{"compound": "gaseous AuF3", "system": "name: gold trifluoride", "method": "ωB97X-D3(BJ)", "shortest Au-F distance (center to ligand) [Å]": 1.873, "longest Au-F distance (center to ligand) [Å]": 1.893, "smallest F-Au-F angle [degrees]": 94, "largest F-Au-F angle [degrees]": 172}